Calculated properties

hexagonal V3Nb3Ge2Si (space group P-62m), moments aligned ferromagnetically
functional: LAK
near-Fermi-level density of states (DOS, window half-width ≈ 0.4 eV): 0.319 states/eV per atom
DOS spin polarization near E_F: -13.35 %
largest on-site spin moment: 1.523 Bohr magnetons

orthorhombic Hf2TiMo9 (space group Immm)
functional: PBEsol
near-Fermi-level density of states (DOS, window half-width ≈ 0.4 eV): 0.667 states/eV per atom